First-principles data

orthorhombic NiMnF4 in No. 65, +2.25% biaxial strain in the (100) plane by PBEsol => unit cell dimension a 6.588 Å, b-axis length 6.874 Å, c-axis length 3.217 Å, density ρ 4.322 g/cm³, mean NN distance 2.040 Å, shortest bond length from Ni to its first coordination sphere 2.044 Å
GeSb2Se2Te2 in Imm2, at 0.5 GPa by PBEsol => unit cell dimension a 5.794 Å, b-axis length 5.866 Å, c-axis length 11.61 Å, density ρ 6.138 g/cm³, mean NN distance 2.719 Å, shortest bond length from Sb to its first coordination sphere 2.597 Å